Computed values

NiIr5Zn6 (Cmmm) by r2SCAN → mean Bader basin volume (Ni) 11.9 Å³, mean Bader basin volume (Ir) 17.7 Å³, mean Bader basin volume (Zn) 9.8 Å³
B₂Pt₇Sr₃ (R3̄m) by r2SCAN → mean Bader basin volume (Sr) 16.7 Å³, mean Bader basin volume (Pt) 20.9 Å³, mean Bader basin volume (B) 6.4 Å³